Simulation summary

Task: estimate the r²SCAN+rVV10 on r²SCAN geometries result for one impact of a neutral 5 eV O atom on clean W(110) (normal incidence, impact line 0.87 Å from a top W atom and 0.84 Å from another W atom 2.1 Å below the top, slab at 0 K, at peak force on the projectile) (remark: not checked against measurements; one trajectory, not a mean).
Answer: potential energy relative to the slab at rest and the projectile at infinity 1.02 eV

Q: What does r²SCAN on HSE06 geometries give for Tc on Si's site in β-Si3N4 (P63/m) (charge -2, spin 1/2, about C1 symmetry, nucleus: Si with 4 N at 1.64 to 1.77 Å, 2.94 Å from the atom with the most spin) (remark: the isotropic part lacks core polarization)?
A: The isotropic HFCC of ²⁹Si is -16.9 MHz and the axial component b of the ²⁹Si hyperfine tensor (A∥ = a + 2b) is -1.24 MHz.

Q: What does r²SCAN molecular dynamics give for one impact of a neutral 25 eV H atom on clean (100) surface of TiN (perpendicular impact aimed 1.08 Å off the topmost N and 1.12 Å off Ti 0.2 Å under the top, slab held at 0 K, depths counted downward from the highest host atom, negative above it) (remark: the total energy wasn't well conserved; one trajectory, not a mean; leaves out the loss to the electrons, which may be larger)?
A: The kinetic energy (KE) of the bombarding particle after 68.5 fs is 7.99 eV.

Q: What does r²SCAN give for the Ru_Rh-O_i pair in Rh (Fm-3m, cubic) (cell with 108 lattice sites, defect–defect distance 3.19 Å, 2 bridging host atoms, O 4-fold coordinated to Rh) (remark: not checked against measurements)?
A: The binding energy (positive for attraction) is -0.069 eV.

Q: What does HSE give for Si substituting for B in h-BN (at the measured lattice, charge 0, spin 1/2, about C3v symmetry, nucleus: N with 3 B at 1.45 Å, 3.8 Å from the atom with the most spin, mean of 6 alike)?
A: The ¹⁴N principal hyperfine coupling constant (smallest in magnitude) is 0.54 MHz, the intermediate-magnitude principal value of the ¹⁴N hyperfine tensor is 0.57 MHz, the largest-magnitude principal value of the ¹⁴N hyperfine tensor is 1.07 MHz and the core-polarization correction to the ¹⁴N Fermi-contact hyperfine coupling is 0.00 MHz.

Q: What does r²SCAN with a full core hole give for an O atom (neighbours Ga at 1.85 Å (which has 4 O), Zn at 2.06 Å (3 O), In at 2.12 Å (5 O), Zn at 2.16 Å (4 O); 2.47 Å from the defect) at an O vacancy (charge 0; the missing O was bonded to 1 Ga and 2 Zn; nearest metals Ga at 1.4 Å, Zn at 1.5 Å, Zn at 2.1 Å, Zn at 3.1 Å and In at 3.5 Å) in amorphous oxide with a metal composition of In:Ga:Zn = 2:1:3 (1 eV broadening, energies calibrated against the measured ZnO peak) (remark: such values missed their lab check; a learned potential made the glass)?
A: The E_onset (O K-edge, σ = 0.25 Mb) is 531.90 eV, the center of gravity of the O K-edge absorption from 528 to 548 eV is 538.68 eV, the E_peak (O K-edge XAS, peak 1 of 3) is 534.8 eV, the energy position of oxygen K-edge XANES peak 2 of 3 is 537.6 eV and the photon energy at the 3rd of 3 O K-edge absorption maxima is 540.7 eV.

Task: estimate the ωB97M-V/SMD//B3LYP-D4 with 12 explicit outer waters result for the reaction [Ni(CH2N5)2(H2O)4](aq) ⇌ [Ni(CH2N5)2(OH)(H2O)3]⁻(aq) + H⁺(aq) (ligand, in any protonation state: 5-aminotetrazolate) (remark: this method missed its lab check; the method's mean absolute error on like measurements is 1.6 log units; a species may have a lower form).
Answer: acid ionization constant (pK_a) at 25 °C 9.5 and standard free energy of reaction (ΔG°_r, 25 °C) 54.4 kJ/mol

Q: What does harmonic transition-state theory on optB88-vdW//rev-vdW-DF2 give for N2O* → NO* + N* on Cp-precovered Ir(111) (1.9 Cp/nm²) (cell cross-section 1.61 nm^2) (remark: the same calculation in rev-vdW-DF2 missed its lab check on clean surfaces' barriers; the layer rearranges into a lower form than its reference; the layer has a lower arrangement that the search missed; the barrier may be too high, as the path starts above the reactants' lowest state; counts from the reactant's rearranged layer; the top may be too high, as its layer is in a higher form than the reactant's)?
A: The base-10 logarithm of the forward reaction rate constant in s⁻¹ at 200 °C is 5.6, the base-10 logarithm of the forward reaction rate constant in s⁻¹ at 300 °C is 7.0 and the base-10 logarithm of the forward reaction rate constant in s⁻¹ at 400 °C is 7.9.

Task: estimate the harmonic transition-state theory on r²SCAN+rVV10//rev-vdW-DF2 result for the reaction Hf(N(CH3)2)4* + H* → Hf(N(CH3)2)3* + HN(CH3)2* on Hf/N-terminated HfN(100) (remark: the same calculation in rev-vdW-DF2 missed its lab check on barriers; the saddle is only one stage's, and another may be higher; DFT didn't follow the whole path).
Answer: log10 kb (s⁻¹ per site, unit coverages) at 300 °C 0.0

Q: What does PBEsol on HSE06 geometries give for an O dangling bond (backed by one Si) (charge 0; spin moment 1 μB; 0.7 Å into the amorphous SiO2 from the interface; nearest its centre are O at 0.0 Å, Si at 1.6 Å and O at 3.1 Å) in a stack of SiO2 film on the Si(111) substrate in model 2 (remark: atoms' shifts narrowly missed their lab check; one small model of the interface; not converged with the cell's size)?
A: The initial-state O 1s XPS shift produced by the defect at a single atomic site 0.0 Å from its center is -1.86 eV, the initial-state Si 2p XPS shift produced by the defect at a single atomic site 1.6 Å from its center is -0.75 eV, the initial-state O 1s XPS shift produced by the defect at a single atomic site 3.1 Å from its center is -0.63 eV, the initial-state Si 2p XPS shift produced by the defect at a single atomic site 3.1 Å from its center is 0.08 eV, the initial-state O 1s XPS shift produced by the defect at a single atomic site 3.3 Å from its center is -0.07 eV and the defect-induced initial-state Si 2p binding-energy shift averaged over 2 atoms 3.4 Å from the defect center is -0.03 eV.

Q: What does r²SCAN+rVV10 give for perovskite CaTiO3 with 2 Sr for Ca and 2 Zr for Ti in 8 formula units (one quasi-random cell, stress-free, space group Cc, pseudocubic axes a ≤ b ≤ c) (remark: not checked against measurements)?
A: The a is 3.871 Å, the unit-cell dimension b is 3.871 Å, the lattice parameter c is 3.944 Å and the Vf.u. is 59.09 Å3.

Q: What does HISS give for S on Si's site next to interstitial O in diamond cubic Si (Fd-3m) (net spin 1 μB at charge +1 and 0 μB at charge 0, in a metastable form at charge 0)?
A: The mass-weighted displacement ΔQ between charge states +1 and 0 is 0.90 amu^½ Å and the largest shift in atomic position between the relaxed +1 and 0 charge states is 0.08 Å.

Q: What does G0W0@ωB97X-D3(BJ)//ωB97X-D3(BJ) give for gaseous MoF(NH2) (name: amidofluoromolybdenum) (remark: not checked against measurements)?
A: The IE of occupied level 1, numbered from the top with degenerate levels merged is 8.1 eV, the IE of occupied level 2, numbered from the top with degenerate levels merged is 8.4 eV, the IE of occupied level 3, numbered from the top with degenerate levels merged is 9.1 eV, the IE of occupied level 4, numbered from the top with degenerate levels merged is 9.3 eV, the IE of occupied level 5, numbered from the top with degenerate levels merged is 10.5 eV and the IE of occupied level 6, numbered from the top with degenerate levels merged is 13.1 eV.

Task: estimate the HSE06 on r²SCAN geometries result for a Ga atom (bonded to 4 O; 3.26 Å from the defect) at interstitial H (charge +1; as a hydroxyl; nearest metals Ga at 2.4 Å, Zn at 2.6 Å, Zn at 2.6 Å, Ga at 2.8 Å and Zn at 3.1 Å) in amorphous oxide with a metal composition of In:Ga:Zn = 1:3:6 (remark: such values missed their lab check; a learned potential made the glass).
Answer: ⁷¹Ga quadrupole coupling constant (C_Q) 13.7 MHz

Task: estimate the r²SCAN+rVV10//rev-vdW-DF2 result for the SiH3Cl* → SiH3* + Cl* step on Si-terminated t-MoSi2(112) at a N(CH3)2 precoverage of 4.0 nm⁻² (cell cross-section 1.24 nm^2) (remark: the same calculation in rev-vdW-DF2 missed its lab check on clean surfaces' barriers; an adsorbed state may be short-lived; the barrier may be too low, as DFT didn't follow the whole path).
Answer: reverse barrier height, Eb,rev, from products at infinite separation on the surface 2.17 eV

Q: What does r²SCAN with HSE06 band edges give for Ge substituting for P in ordered In0.25Al0.75P (P-43m, cubic) (ordered alloy, at the chemical-potential limit that minimizes the defect formation energy, μ_Ge = 0 eV and μ_P = -0.76 eV referenced to the elements) (remark: not checked against measurements)?
A: The formation energy (charge +3, Fermi level at VBM) is 1.78 eV, the formation energy (charge +2, Fermi level at VBM) is 1.50 eV, the formation energy (charge +1, Fermi level at VBM) is 1.41 eV, the formation energy (charge 0, Fermi level at VBM) is 1.69 eV, the formation energy (charge -1, Fermi level at VBM) is 2.54 eV and the defect formation energy at mid-gap is 1.34 eV.